Simulation summary

According to PBEsol on r2SCAN geometries, W diffusion via vacancies in iridium (Fm-3m) (on Ir's site, paired with a vacancy of Ir) (remark: the same calculation in r2SCAN missed its lab check on differences between solutes) has an activation energy of diffusion with equilibrium vacancies of 5.11 eV and an activation energy of diffusion at a fixed vacancy concentration of 3.27 eV.
At the HSE06-D3(BJ)//r2SCAN+rVV10 level, the etch step CH2F2(g) → CH2F (on 1 Hf and 1 O) + F (on 2 Hf) (CH2F2 breaking its C-F bond) on bare monoclinic HfO2(001) (1.06 nm² cell) (remark: not checked against measurements; the surface is metastable, as it has a lower form) shows an adsorption energy before reaction (negative if bound) of -0.66 eV and a reaction energy (from the separated reactants to the product) of -3.33 eV.
At the HSE06 level, a N vacancy in beta-silicon nitride (P6_3/m) (charge 0, spin 1/2, on the N site with 3 Si at a mean 1.73 Å, about Cs symmetry, nucleus: Si with 3 N at 1.76 to 1.80 Å, 3.02 Å from the atom with the most spin) (remark: the isotropic part lacks core polarization) shows an isotropic ²⁹Si hyperfine coupling a of -161 MHz and an axial ²⁹Si hyperfine coupling b (A∥ = a + 2b) of -11.5 MHz.
According to HSE06-D3(BJ)//r2SCAN+rVV10, the etch step (*Si)SiCl3 + Cl(g) → *Si• + SiCl4(g) (Cl• breaking the last Si-Si back bond; once the site has reacted with 2 HCl) on Si(100) 2×1 with both atoms of every dimer bearing one H (1.18 nm² cell) (remark: not checked against measurements; its electronic state is in doubt) has a desorption energy of the gaseous product of 0.52 eV.